Calculations on interstitial O near the monoclinic HfO2(001)/amorphous SiO2 interface (5.2 Å deep in a-SiO2 from interface 2, 1 O + 2 Si bonded in charge state +1, 2 Si bonded in charge state -2) with HSE06 (remark: one site in one model; shallow levels aren't counted; the defect moves or rebonds away from this site) yield a stable charge state (EF at VBM of monoclinic HfO2) of 0.00 e and a most stable charge state with the Fermi level at the conduction-band minimum of monoclinic HfO2 of -2 e.